1. PtNiV<sub>3</sub> [Cmcm]: SOGGA formation energy from the elements -0.33 eV per atom
2. WP<sub>4</sub> (001) [C2/c], 8.1 Å film: rMS-RPBEl calculated band gap 0.00 eV
3. ε-dititanium nitride (110), 13.9 Å film: hybrid DFT (HSE06) work function φ 3.57 eV
4. SrN6 [Fddd], S substituting for N (3-fold site), 1 in 36: SCAN+rVV10 (remark: doubtful: it includes the strain energy of another functional's geometry) substitutional energy 1.10 eV
5. Fe3Co8Ni2 [C2/m]: SCAN+rVV10 net spin moment 1.83 μ_B/atom
6. Tl<sub>2</sub>BeSiTe<sub>4</sub> [I-42m]: hybrid DFT (HSE06) cell volume per atom 30.1 Å³ per atom
7. NiPt<sub>2</sub>Cr [P4/mmm]: DFT (r2SCAN) cell length a 3.849 angstrom, unit cell dimension c 3.689 angstrom
8. ZnVO3 [Cmcm], (010) surface, 5.1 Å film: PBEsol+U+SOC ionization energy 6.58 eV
9. Cd2CuP2O8 [P-1], (001) surface, 13.0 Å film: hybrid DFT (HSE06) net spin moment 0.08 μ_B/atom
10. O3-lithium chromium oxide, fluorine replacing oxygen (FO), 1 in 14: hybrid DFT (HSE06) (remark: not the ground state) calculated width of the largest electronic gap close to E<sub>F</sub> 2.644 eV, calculated E<sub>LUMO</sub> − E<sub>HOMO</sub> 0.929 eV, net spin magnetisation per cell 22 Bohr magnetons, highest spin magnetic moment among all atomic sites 3.146 Bohr magnetons
11. Al<sub>8</sub>In (001) [I4/mmm], 6.0 Å film: PET-OMat-S (machine-learned potential) surface energy σ 0.74 J/m^2
12. Ta<sub>3</sub>B<sub>2</sub> [P4/mbm], tungsten replacing tantalum (WTa) (12-fold site), 1 in 18: DFT (PBEsol) substitutional energy -0.06 eV
13. Zn<sub>5</sub>Ag<sub>2</sub>Ni [I4/mmm]: hybrid DFT (HSE06) mean density of states in a window of roughly ±0.4 eV centred on E<sub>F</sub> 0.218 states/eV per atom
14. Hf3TaS2Te5Se [Pm]: HSE06+D3(BJ) calculated band gap 0.00 eV
15. Ga<sub>6</sub>Fe<sub>6</sub>Mn [Immm], neutral gallium vacancy (VGa) (6-fold site), 26-atom cell: HISS mean density of states in a window of roughly ±0.4 eV centred on E<sub>F</sub> 0.237 states/eV per atom, spin polarization around the Fermi energy -7.93 %, net spin magnetisation per cell 37.55 Bohr magnetons, highest spin magnetic moment among all atomic sites 4.096 Bohr magnetons
16. ZnCu<sub>2</sub>RuY<sub>4</sub> (11-20) [R-3m], 4.9 Å film: r2SCAN+D3(BJ) (remark: doubtful: it includes the strain energy of another functional's geometry) surface energy σ 1.31 J/m^2
17. BiAlNi<sub>2</sub>Ti<sub>2</sub> [I-42d]: MACE-MPA-0 (machine-learned potential) elastic tensor component C<sub>44</sub> 50.59 GPa, Poisson's ratio ν<sub>H</sub> in the Hill approximation 0.297, polycrystalline longitudinal elastic wave velocity v<sub>l</sub> 4.947 km s⁻¹, shear sound speed (polycrystalline) 2.659 km s⁻¹, Debye temperature Θ<sub>D</sub> from the average sound velocity 342.0 K
18. niobium arsenide (NbAs) [I4<sub>1</sub>md], cadmium replacing arsenic (CdAs), 1 in 18: hybrid DFT (HSE06) calculated E<sub>LUMO</sub> − E<sub>HOMO</sub> 0.000 eV
19. MnTiO<sub>4</sub> [P2<sub>1</sub>/c], neutral titanium vacancy (VTi), 36-atom cell: DFT (PBEsol) (remark: doubtful: the moment doesn't fit the electron count, so bands are partly filled on this k-mesh) calculated E<sub>LUMO</sub> − E<sub>HOMO</sub> 0.000 eV
20. Sn<sub>5</sub>Te<sub>6</sub> [C2/m]: DFT (PBEsol) softest optical mode frequency at q = 0 (negative if unstable) 37.06 cm⁻¹
21. RuMoNb<sub>3</sub> [Cmcm]: DFT (PBEsol) calculated band gap 0.00 eV
22. orthorhombic potassium cyanide (001) [Pmmn], 21.1 Å film: N12-SX E<sub>vac</sub> − E<sub>CBM</sub> 1.04 eV
23. Cs2BrClF2 [I4mm], neutral Cl-on-Br antisite, 30-atom cell, from the pure elements: r2SCAN+D3(BJ)-ATM E<sub>f</sub> 0.14 eV
24. ordered Zr<sub>0.5</sub>Ti<sub>0.5</sub>I<sub>2</sub>, neutral antisite titanium on the zirconium sublattice (TiZr) in a sheet, 36-atom cell: r2SCAN+D3(BJ)-ATM E<sub>vac</sub> − E<sub>CBM</sub> 4.02 eV